Simulation summary

At the transition-state theory on rev-vdW-DF2//r2SCAN+rVV10 level, the reaction F* + Hf(NEtMe)4 → NEtMe* + HfF(NEtMe)3 (Hf(NEtMe)4 = tetrakis(ethylmethylamido)hafnium) on non-crystalline HfO<sub>2</sub> with an areal fluorine density of 6.7 atoms nm⁻² (1.19 nm² slab cell, gas phase at 10 Pa) (remark: this method missed its lab check on sticking probabilities; a higher saddle may lie on the way; crowded by its periodic images; one patch of a glass that a learned potential made; the slab has a lower form) shows an Arrhenius activation energy of the reaction from the adsorbed state at 250 °C of 0.60 eV, a log10(k/s⁻¹) from the adsorbed state at 250 °C of 5.5, a log10 k<sub>r</sub> (reverse reaction, k<sub>r</sub> in s⁻¹) at 250 °C of 8.5 and a log10 of the site-normalized forward reaction rate in s⁻¹ at 250 °C, treating the reaction as irreversible of 4.0.
According to transition-state theory on HSE06-D3(BJ)//r2SCAN+rVV10, the reaction O-H* + Ni(dmap)2 → O-Ni(dmap)* + Hdmap (Ni(dmap)2 = bis(1-dimethylamino-2-propoxo)nickel) on methylated amorphous SiO<sub>2</sub> as a model for SiOCH, with 2.8 Si–CH<sub>3</sub> nm⁻² and 1.4 OH nm⁻² (1.45 nm² slab cell, gas phase at 10 Pa) (remark: r2SCAN+rVV10 missed its lab check on sticking probabilities; a lower path may exist; a spin crossing wasn't calculated; one patch of a glass that a learned potential made; the slab may have a lower form) has an Arrhenius activation energy of the reaction from the adsorbed state at 250 °C of 0.18 eV, a log10(k/s⁻¹) from the adsorbed state at 250 °C of 12.2, a log10 k<sub>r</sub> (reverse reaction, k<sub>r</sub> in s⁻¹) at 250 °C of 11.2 and a log10 of the probability of reaction per gas-surface collision at 250 °C of 0.0.
At the transition-state theory on rev-vdW-DF2//r2SCAN+rVV10 level, the reaction [C4H9S]* + HfCl4 → Cl* + [C4H9S]HfCl3 at a full inhibitor layer of butanethiol (bound by BuSH + NH2* → C4H9S* + NH3; 3.4 per nm²), less one molecule per cell, on Si(100)-(2×1), with one NH2 and one H on each dimer, and every NH2 on the same side of the row (1.18 nm² cell, gas at 10 Pa) (remark: not checked against measurements; an unconfirmed saddle; with estimated vibrations) shows an Arrhenius activation energy of the reaction from the adsorbed state at 250 °C of 1.28 eV, a log10(k/s⁻¹) from the adsorbed state at 250 °C of 0.8, a log10 k<sub>r</sub> (reverse reaction, k<sub>r</sub> in s⁻¹) at 250 °C of 7.8 and a log10 of the probability of reaction per gas-surface collision at 250 °C of -5.4.
According to transition-state theory on optB88-vdW//r2SCAN+rVV10, the reaction Ru(C6H6)(chd) → C12H13Ru* + H* (by C-H scission; Ru(C6H6)(chd) = (benzene)(1,3-cyclohexadiene)ruthenium) at a full inhibitor layer of butanethiol (bound by BuSH → C4H9S* + ½ H2; 6.1 per nm²), less one molecule per cell, on bare copper(111) (1.48 nm² slab cell, gas phase at 10 Pa) (remark: not checked against measurements; with estimated vibrations) has an Arrhenius activation energy of the reaction from the adsorbed state at 250 °C of 2.80 eV, a log10(k/s⁻¹) from the adsorbed state at 250 °C of -13.4, a log10 k<sub>r</sub> (reverse reaction, k<sub>r</sub> in s⁻¹) at 250 °C of 9.4 and a log10 of the probability of reaction per gas-surface collision at 250 °C of -25.0.